Simulation summary

Mg diffusion along the [11̄00] symmetric tilt boundary with a (112̄2) boundary plane in hcp Ru; r²SCAN (remark: this method missed its lab check); migration barrier of the Mg_Ru–V_Ru complex in the [11̄00] direction: 2.23 eV; migration barrier of the Mg_Ru–V_Ru complex in the [112̄3̄] direction: 1.70 eV